DFT results

According to r²SCAN+SOC, the Y5RhAu4 (101) surface (P4/mmm) (10.3 Å film) (remark: doubtful) has a density of electronic states g(E) within roughly 0.2 eV on either side of the Fermi level of 0.700 states/eV per atom. According to TPSS, Pd2Au2Cu (C2/m) (remark: doubtful: it includes the strain energy of another functional's geometry) has an E_form of -0.09 eV/atom. At the optPBE-vdW level, the Sc2Ge2Te5 (010) surface (Cm) (11.7 Å film) shows a CBM depth below vacuum of 3.98 eV. At the HSE06 level, Ca_Ba in BaGa3Al4 (P4/mmm) (1 in 4) shows an energy of substitution of 0.67 eV.